formula  case  theory  remark  thermochemical reaction threshold ΔE(0 K) [eV]
ionizing collision of an electron with a free HfBr molecule yielding Hf + Br⁺ + 2e  -  CCSD(T)//ωB97X-D3(BJ)  not checked against measurements; includes a large, rough spin-orbit shift; an atom's spin-orbit lowering may be too small  16.05
gas-phase dissociative ionization e⁻ + Rh(hfac)(CO)2 → Rh(CO)2 + hfac⁺ (rearranged) + 2 e⁻  hfac: hexafluoroacetylacetonato  PBE0-D3(BJ)//ωB97X-D3(BJ)  not checked against measurements  14.38
e + WOCl → O + WCl+ + 2e (dissociative ionization, gas phase)  -  CCSD(T)//ωB97X-D3(BJ)  not checked against measurements; some of this molecule's thresholds have a large triples correction  15.53
gas-phase dissociative electron attachment e⁻ + Ga(NHMe)3 → Ga(NHMe)2⁻ + NHMe  -  PBE0-D3(BJ)//ωB97X-D3(BJ)  not checked against measurements  1.87
gas-phase dissociative ionization e⁻ + ZnEt(NH2) → Zn(NH2)⁺ + C2H5 + 2 e⁻  -  ωB97M-V//ωB97X-D3(BJ)  not checked against measurements  10.96
gas-phase DEA reaction B2(OH)4 + e⁻ → HOB(OH)B(O)OH⁻ + H  parent molecule: tetrahydroxydiboron  ωB97M-V//ωB97X-D3(BJ)  not checked against measurements  1.59
gas-phase ion-pair formation e⁻ + CH2OMe → HCHO⁺ + CH3⁻ + e⁻  parent molecule: methoxymethyl radical  B2GP-PLYP-D3(BJ)//ωB97X-D3(BJ)  not checked against measurements  11.20
the gas-phase dissociative electron attachment e⁻ + WHF2 → WF2 + H⁻  -  PBE0-D3(BJ)//ωB97X-D3(BJ)  not checked against measurements; a ground state's spin is unsure  2.14
gas-phase dissociative ionization e⁻ + MoCp2F → MoCp2 + F⁺ + 2 e⁻  -  r2SCAN-D4//ωB97X-D3(BJ)  not checked against measurements  22.14
electron-attachment-induced OH loss from gas-phase YI2(OH) giving YI2⁻  -  r2SCAN-D4//ωB97X-D3(BJ)  not checked against measurements  4.14
dissociative electron attachment to gas-phase SrBr yielding Br⁻ and Sr  -  ωB97M-V//ωB97X-D3(BJ)  not checked against measurements  0.24
gas-phase dissociative ionization e⁻ + GaMe2(nPr) → GaMe2 + nPr⁺ (rearranged) + 2 e⁻  -  PBE0-D3(BJ)//ωB97X-D3(BJ)  not checked against measurements  10.13